r²SCAN predicts that V on Si's site at the threading edge (a-type) dislocation in SiC [P63mc] (4H polytype, Burgers vector 1/3⟨11-20⟩, line along [0001], glide plane (1-100), lowest core structure found, one defect per 10.1 Å of line) (remark: an electronic state is unsure) has a nearest-neighbor distance of V in bulk, q = 0 of 1.96 Å, a q_Löwdin(V), bulk, defect charge 0 of 1.13 e, a Hirshfeld-projected atomic moment of vanadium in the bulk for defect charge 0 of 0.92 μB and a ΔV_rel (bulk, q = 0) of 3.9 Å^3.
PBEsol predicts that Nb-site V impurity at the screw dislocation (b = 1/2⟨111⟩) in Nb [Im-3m] (1/2⟨111⟩ dislocation, line along ⟨111⟩, one defect every 8.5 Å along the dislocation) has a distance between V and its closest neighboring atom at the core of 2.67 Å, a Loewdin partial charge of the vanadium atom at the dislocation core of 0.35 e, a lowest-energy site to core center distance of 3.1 Å and a percentage excess in Voronoi volume at its preferred site in the pristine core of 0.8 %.